DFT results

Crystal	Symmetry	Case	Theory	Result
Y6Bi17TcO36	P1, No. 1	-	r²SCAN	volume 17.2 Å³/atom
Y5AuTe4	P-1, No. 2	-	r²SCAN	net magnetic moment 0.00 μB/atom
BaLaSn	I4/mmm	-	r²SCAN+rVV10	volume 39.6 Å³/atom
Ti2TaMo2	I4/mmm	(110) surface, slab: large	r²SCAN	adsorption energy of N by r2SCAN -3.33 eV; adsorption energy of O by r2SCAN -2.99 eV; adsorption energy of N less that of O by r2SCAN -0.343 eV